First-principles data

P21/c monoclinic phase of HfO$_2$ with Ti dopants occupying 6.25% of cation sites, coherent with the (111) plane of the polar phase at +3% biaxial strain, in its own most stable orientation, one SQS supercell (Hf$_{30}$Ti$_2$O$_{64}$) | PBEsol (remark: not checked against measurements) | ⟨ε^S⟩, static relative permittivity: 21.0 | clamped static out-of-plane κ for a long axis about 55° and a 2-fold axis about 55° to the film normal, the normal lying in the obtuse angle: 21.3 | mean electronic dielectric constant: 5.23 | smallest principal value of ε$_r$^S (static): 16.3 | intermediate principal static dielectric constant at constant strain: 22.3 | largest principal static relative permittivity ε^S: 24.5